Computed values

r2SCAN+D3(BJ) predicts that the cesium scandium telluride CsScTe2 (P63/mmc) has a hole effective mass (harmonic mean over directions) of 0.374 m_0.

DFT-r2SCAN gives La3ZnIn2 (P4/mmm) (+2.25% biaxial strain in the (001) plane, other dimensions held) (remark: without LO-TO splitting) an ω_max(Γ) of 105 1/cm.

DFT-HSE06 predicts that the scandium gold gallium silicide Sc3AuGa3Si2 (P-62m) has a calculated band gap Eg of 0.00 eV.

r2SCAN+SOC gives IrCu (P4mm) an E_f of 0.12 eV atom⁻¹.